Simulation summary

Calculations on triclinic TlHIF7 (P-1) with DFT (r2SCAN) yield a formation energy of -1.8 eV/atom.
With DFT (r2SCAN), we obtain for Kurrol's salt (NaPO3) (P21/c) a formation energy of -2.4 eV/atom. When (NaPO3)3 (Pnma) is measured, the formation enthalpy is -873 kcal/mol (298 K).
Calculations on tetragonal Ni2SrGe2 (I4/mmm) with DFT (r2SCAN) yield a formation energy of -0.5 eV/atom.
Calculations on BaCa4Mg (Pmma) with DFT (r2SCAN) yield a formation energy of 0.0 eV/atom.
With DFT (r2SCAN), we obtain for orthorhombic Ni2Sr2GeN (Immm) a formation energy of -0.6 eV/atom.
Calculations on rhombohedral SnIn4AgSe8 (R3m) with r2SCAN+rVV10 yield a formation energy of -0.6 eV/atom.
Calculations on monoclinic Na2RbTe4 (C2/c) with r2SCAN+rVV10 yield a formation energy of -0.7 eV/atom.
With DFT (r2SCAN), we obtain for orthorhombic CoCrH (Pmma) a formation energy of 0.1 eV/atom.